DFT results

With DD-RSH-CAM, we obtain for chlorine replacing oxygen (ClO) in cubic scandia a nearest-neighbor Cl-Sc distance (charge state +1) of 2.34 Å, an off-center displacement of Cl (charge state +1) of 0.29 Å, a nearest-neighbor Cl-Sc distance (charge state 0) of 2.36 Å, an off-center displacement of Cl (charge state 0) of 0.30 Å, a nearest-neighbor Cl-Sc distance (charge state -1) of 2.37 Å and an off-center displacement of Cl (charge state -1) of 0.29 Å.